Simulation summary

amorphous InGaZnO4 of low density (4.75 g/cm³), O atom (bonded to 1 In and 2 Ga; 3.79 Å from the defect) at interstitial H (charge -1; as H on metal; nearest metals Zn at 1.7 Å, In at 2.2 Å, In at 2.2 Å, Ga at 2.9 Å and In at 3.3 Å) by HSE06 on r²SCAN geometries (remark: such values missed their lab check; a learned potential made the glass; usually not the lowest form at this charge; includes a lasting rearrangement of the glass) → nuclear quadrupole coupling constant C_Q of ¹⁷O 6.18 MHz